Computed values

crystal  theory  remark  log10(k_f/s⁻¹) at 200 °C, per site at unit coverages  log10(k_f/s⁻¹) at 300 °C, per site at unit coverages  log10(k_f/s⁻¹) at 400 °C, per site at unit coverages
Langmuir–Hinshelwood step Ti(CH3)Br3* + H* → TiBr3* + CH4* on the Al-terminated (110) face of γ-TiAl  harmonic transition-state theory on r2SCAN+rVV10//rev-vdW-DF2  the same calculation in rev-vdW-DF2 missed its lab check on barriers; a much lower path may exist; the slab's lower magnetic state isn't used  -3.1  -0.2  1.8